First-principles data

PdPtSn4 in P4/mmm
functional: r2SCAN
bulk resistivity at room temperature: 11.8 μΩ cm

HfSb in P213
functional: r2SCAN
bulk resistivity at room temperature: 21.5 μΩ cm

LuCdIn2 in P4/mmm
functional: r2SCAN
bulk resistivity at room temperature: 9.7 μΩ cm

LiPt2Cu in P2/m
functional: r2SCAN
bulk resistivity at room temperature: 4.8 μΩ cm

Al3RhSi2Th3 in P-62m
functional: PBEsol
bulk resistivity at room temperature: 49.8 μΩ cm

Ag3Li2Pd in P-3m1
functional: r2SCAN
bulk resistivity at room temperature: 3.5 μΩ cm

P2ThY in P4/mmm
functional: PBEsol
bulk resistivity at room temperature: 13.3 μΩ cm

N2RhZr2 in I4/mmm
functional: PBEsol
bulk resistivity at room temperature: 15.1 μΩ cm

CaHMg in P4/nmm
functional: PBEsol
bulk resistivity at room temperature: 19.3 μΩ cm

SSiTi in P4/nmm
functional: PBEsol
bulk resistivity at room temperature: 26.1 μΩ cm

potarite (PdHg) in P4/mmm
functional: r2SCAN
bulk resistivity at room temperature: 4.3 μΩ cm

tetragonal germanium arsenide
functional: PBEsol
bulk resistivity at room temperature: 8.7 μΩ cm